Computed values

- hexagonal antiperovskite Ba3NBi: HSE calculated bandgap 1.25 eV
- CuI (copper monoiodide), freestanding sheet, two monolayers stacked with a 180° twist, iodine over hollow sites: HSE03 calculated bandgap 2.89 eV
- hexagonal GaInO3 [P63/mmc]: WC E_form -1.77 eV per atom
- NiBr2 (nickelous bromide), freestanding sheet, double layer, interlayer rotation 180°, Br over a subsurface Br site: GGA-PBE largest on-site spin moment 1.406 Bohr magnetons
- chalcopyrite zinc germanium diphosphide [I-42d]: r²SCAN electron band mass 0.36 m0
- tetragonal ordered GaAs0.5P0.5 [P-4m2]: GGA-PBE reciprocal of the direction-averaged inverse hole effective mass 0.123 m0
- ScInB2O6 [R32], 2 + 2 superlattice: MACE-MPA-0 (machine-learned potential) Hill-averaged shear modulus GH 72.14 GPa, Young's modulus (Voigt–Reuss–Hill average) 186.4 GPa, ν_VRH 0.292, longitudinal sound speed in the polycrystalline material 7.520 km/s, transverse elastic wave velocity in the polycrystal 4.074 km/s, θD^el 616.2 K
- trigonal PtCs2C2 [P-3m1]: GGA-PBE (remark: doubtful) electron band mass 0.35 m0